Mn1 O6 Sr1 Te1 (P312) was studied in BEEF-vdW, where its net magnetic moment μ equals 0.33 μB/atom.
Within optB88-vdW, Ge4 Nb1 Ni2 Zr1 (P4mm) is found to have a net magnetic moment μ of 0.01 μB/atom.
Within DFT-PBEsol, a (010)-oriented Ni5 Si1 surface (Cmmm) (slab thickness = 15.3 Å) is found to have a net magnetic moment μ of 0.12 μB/atom.
Within vdW-DF2, a sheet of NiRe2O8 (P-3m1) (1 layer) is found to have a net magnetic moment μ of 0.18 μB/atom.